First-principles data

Crystal; Case; Theory; Remark; Bond dissociation energy (BDE) at 0 K [eV]
dissociation of SiCl2(NH3) into SiCl(NH3) and Cl in the gas phase; -; CCSD(T)//ωB97X-D3(BJ); not checked against measurements; 4.43
dissociation of Sn(SiCl3)Cl3 into Sn(SiCl3)Cl2 and Cl in the gas phase; -; B2GP-PLYP-D3(BJ)//ωB97X-D3(BJ); not checked against measurements; 3.58
gas-phase dissociation RhCp(CO)(PF3) → RhCp(PF3) + CO; -; PBE0-D3(BJ)//ωB97X-D3(BJ); "not checked against measurements; a ground state's spin is unsure"; 2.55
dissociation of GeHFCl into GeHF and Cl in the gas phase; -; ωB97M-V//ωB97X-D3(BJ); not checked against measurements; 2.51
gas-phase dissociation 2-C4F6 → CF3CC + CF3; parent molecule: hexafluoro-2-butyne; ωB97M-V//ωB97X-D3(BJ); not checked against measurements; 5.50
dissociation of CH3Cl into CH3 and Cl in the gas phase; -; B2GP-PLYP-D3(BJ)//ωB97X-D3(BJ); not checked against measurements; 3.43
NiF + OH dissociation channel of the isolated NiF(OH) molecule; -; ωB97M-V//ωB97X-D3(BJ); not checked against measurements; 4.04
dissociation of SiHI into SiI and H in the gas phase; -; CCSD(T)//ωB97X-D3(BJ); not checked against measurements; 3.04
the gas-phase dissociation H2CS → HCS + H; -; r2SCAN-D4//ωB97X-D3(BJ); not checked against measurements; 3.73
gas-phase dissociation AlH2(SiMe3) → AlH(SiMe3) + H; -; PBE0-D3(BJ)//ωB97X-D3(BJ); not checked against measurements; 3.26
gas-phase dissociation Hthd → (CH3)3CC(O)CHC(OH)C(CH2)(CH3)2 + H; parent molecule: 2,2,6,6-tetramethyl-3,5-heptanedione (enol); B2GP-PLYP-D3(BJ)//ωB97X-D3(BJ); not checked against measurements; 4.25
gas-phase dissociation TiCp(OMe) → TiCp + OCH3; -; B2GP-PLYP-D3(BJ)//ωB97X-D3(BJ); "not checked against measurements; a ground state's spin is unsure"; 5.09